[r2SCAN+rVV10] InTm2Te in #63: ρ_calc = 8.92 g/cm³, decomposition energy ΔE_d (compound minus competing phases) = -25 meV atom⁻¹, density of states at the Fermi level = 0.45 per eV per atom
[HSE06] NaFe2SbO12S2 in #2: theoretical E_gap = 3.8 eV
[r2SCAN] CaRu2B2 in Fddd, (101) surface: surface formation energy = 1.5 J/m^2
[r2SCAN] α-antimony trioxide: ΔH_f = -1.4 eV per atom; vs lab value: formation enthalpy = -344.3 kcal/mol for Sb4O6 (senarmontite, 298 K)
[r2SCAN] AlPmO3 in #167, (11-20) surface plane: surface formation energy = 1.6 J/m^2
[r2SCAN] RuTi6Pb19O14I36 in #143: atomic volume = 36 Å^3/atom
[r2SCAN+rVV10] Be4CsAs3 in #123: rigidity modulus = 40 GPa, Young's modulus E = 95 GPa
[HSE06] Na2Si25C24H15I in #1: theoretical E_gap = 3.7 eV
[r2SCAN] Mo2Nb3Si3C in #193: bulk modulus B_0 = 234 GPa
[r2SCAN] NaRbGe2O5 in #14: hole self-trapping energy = 1.20 eV, separation between the STH level and the top of the valence band = 2.61 eV
[PBEsol] BaLaMgSbO6 in Pc: ΔH_f = -2.6 eV per atom
[r2SCAN+U] NiWO4 (nickel tungstate) in #13: lowest optical phonon frequency ω_opt(Γ) = 99 cm⁻¹
[HSE06] PmSmMgSiO6 in P21 (remark: 4f levels left out): theoretical E_gap = 6.2 eV
[HSE06] Na3TlF6 in P21/c: theoretical E_gap = 5.6 eV
[HSE06] AlTi15O32 in I-4m2: atomic volume = 11 Å^3/atom
[HSE06 with spin-orbit coupling] Sn4TlRb3O6 in #146: ΔE_g (smallest vertical gap minus band gap, HSE06 with SOC) = 0.25 eV, spin–orbit lowering of the HSE06 gap E_g = 0.19 eV